First-principles data

AlSr5Zn4 in No. 123
functional: SevenNet-l3i5 (machine-learned potential)
shear modulus (VRH average): 13.01 GPa
VRH Young's modulus: 33.15 GPa
C11: 36.57 GPa
C12: 17.61 GPa
C13: 18.49 GPa
C33: 38.15 GPa

AlGaSi6Zr10 in No. 162
functional: PET-MAD-S 1.6 (machine-learned potential)
shear modulus (VRH average): 75.74 GPa
VRH Young's modulus: 187.6 GPa
C11: 234.2 GPa
C12: 73.54 GPa
C13: 63.51 GPa
C33: 209.2 GPa

TiAlN2 in R3m
functional: PET-MAD-S 1.6 (machine-learned potential)
shear modulus (VRH average): 103.0 GPa
VRH Young's modulus: 262.6 GPa
C11: 353.9 GPa
C12: 118.0 GPa
C13: 112.4 GPa
C33: 361.9 GPa
expt.: Ti0.5Al0.5N (alloy): Young's modulus = 450 GPa (film, sputtered coating, approximate value, residual stress -1.5 GPa)

PtPd3GeSi3 in Pm
functional: PET-OMat-S (machine-learned potential)
shear modulus (VRH average): 55.04 GPa
VRH Young's modulus: 146.3 GPa

Ga3Al2N2As3 in Imm2
functional: PET-MAD-S 1.6 (machine-learned potential)
shear modulus (VRH average): 57.86 GPa
VRH Young's modulus: 144.4 GPa
Poisson's ratio (Hill): 0.248
polycrystalline longitudinal sound velocity: 5.918 km s⁻¹
aggregate shear-wave velocity V_S: 3.425 km s⁻¹
Θ_D (elastic): 437.1 K

N6Ta2Ti3V in No. 38
functional: PET-OMat-S (machine-learned potential)
shear modulus (VRH average): 141.9 GPa
VRH Young's modulus: 366.0 GPa
Poisson's ratio (Hill): 0.290
polycrystalline longitudinal sound velocity: 7.289 km s⁻¹
aggregate shear-wave velocity V_S: 3.966 km s⁻¹
Θ_D (elastic): 615.0 K

CsLiO6Ta2 in No. 225
functional: MACE-MPA-0 (machine-learned potential)
shear modulus (VRH average): 109.7 GPa
VRH Young's modulus: 272.9 GPa
Poisson's ratio (Hill): 0.244
polycrystalline longitudinal sound velocity: 6.607 km s⁻¹
aggregate shear-wave velocity V_S: 3.844 km s⁻¹
Θ_D (elastic): 534.9 K

Ga2N5Sc2Y in No. 160
functional: PET-OMat-S (machine-learned potential)
shear modulus (VRH average): 62.00 GPa
VRH Young's modulus: 166.9 GPa
C11: 336.4 GPa
C12: 129.1 GPa
C13: 83.65 GPa
C33: 363.0 GPa

BiSbSe2Te in No. 160
functional: MACE-MPA-0+D3(BJ) (machine-learned potential)
shear modulus (VRH average): 16.28 GPa
VRH Young's modulus: 42.61 GPa
C11: 68.69 GPa
C12: 28.23 GPa
C13: 26.56 GPa
C33: 43.46 GPa

A-type Lu2O3
functional: DFT-PBEsol
remark: doubtful
shear modulus (VRH average): 48.17 GPa
VRH Young's modulus: 131.6 GPa
C11: 273.1 GPa
expt.: Lu2O3 (Ia-3): Young's modulus = 204 GPa; Lu2O3 (Mn2O3 type, Ia-3): shear modulus = 69.31 GPa (polycrystal, 293 K, 96% dense, resonance)

K2LaLuTe4 in C2/m
functional: MACE-MPA-0+D3(BJ) (machine-learned potential)
shear modulus (VRH average): 16.48 GPa
VRH Young's modulus: 41.14 GPa
Poisson's ratio (Hill): 0.248
polycrystalline longitudinal sound velocity: 3.045 km s⁻¹
aggregate shear-wave velocity V_S: 1.762 km s⁻¹
Θ_D (elastic): 177.5 K

AlGaN6Sc4 in No. 5
functional: PET-OMAD-S (machine-learned potential)
shear modulus (VRH average): 133.3 GPa
VRH Young's modulus: 330.9 GPa